Simulation summary

crystal; case; method; remark; intensity-weighted centroid of the harmonic frequencies [cm^-1]; band position with Morse anharmonic correction [cm^-1]; vibrational wavenumber in the harmonic approximation with hydrogen exchanged for deuterium [cm^-1]
(101)-oriented alpha-cristobalite SiO2 with 4.9 Q3 Si-OH surface sites per nm²; band of the O-H stretch of OH bonded to Ta (3 modes per cell) at the reacting site before the step Ta-O-H* + HfCl4 → Ta-O-HfCl3* + HCl (earlier: TaCl5 binds at O-H and loses Cl as HCl, then H2O replaces the grafted group's Cl with OH, releasing HCl (four times)), 1.6 nm² cell; r2SCAN+rVV10; such values missed their lab check in r2SCAN+rVV10; 3820; 3636; 2781